Compound & System & Functional & Remark & Result \\
\hline
amorphous Si3N4 with 4.3 NH2 and 4.3 NH per nm² & reaction C11H19O2* + H2 → Hthd + H* at a full inhibitor layer of 2,2,6,6-tetramethyl-3,5-heptanedione (enol) (bound by Hthd + NH2* → C11H19O2* + NH3; 1.7 per nm²), 1.16 nm² cell & r²SCAN+rVV10 & crowded by its periodic images; one patch of a glass that a learned potential made; the slab has a lower form & partial charge of the reacting Si atom at the transition state from Bader analysis 3.09 e \\
α-cristobalite SiO2(101) with 4.9 single silanols per nm² & etch step (*O)3Si(OCH3) + H2O(g) → (*O)2Si(OCH3)(OH) + *OH (H2O breaking the Si-O back bond), 1.63 nm² cell & r²SCAN+rVV10 & charges from the smooth valence density & net atomic charge of the reacting Si in the TS from Bader analysis 3.24 e; net atomic charge of the reacting H in the TS from Bader analysis 0.68 e \\